Calculated properties

am-HfO2 with a surface OH concentration of 6.7 per nm², O atom (in C4H10O3P; bonded to H and P; donating an H bond to O) of reacted BuPO3H2 (split into C4H10O3P (on Hf) and H (on O)), coverage 0.42 per nm² by r2SCAN ΔSCF on r2SCAN+rVV10 geometries (remark: its lab check passed, but had no case like this; one small patch, and a learned potential made the glass; other products may be lower) => EB(O 1s) (adsorbate-free surface E_vac = 0, calibrated to one experimental line) 536.97 eV, O 1s binding energy shift relative to the substrate peak 2.62 eV, O 1s BE shift from the substrate line (initial-state part only) 0.93 eV, relaxation contribution to the O 1s chemical shift with respect to the substrate peak 1.69 eV
clean (0001) face of Al2O3 in the alpha phase, surface O atom (bonded to 5 Al; 2.2 Å below the adsorbate-free surface's top heavy atom; one of 2 alike) beside reacted SF4 (split into F3S (on O) and F (on Al)), coverage 0.73 per nm² by HSE06 ΔSCF on r2SCAN+rVV10 geometries (remark: its lab check passed, but had no case like this; other products may be lower) => EB(O 1s) (adsorbate-free surface E_vac = 0, calibrated to one experimental line) 535.54 eV, O 1s binding energy shift relative to the substrate peak 0.31 eV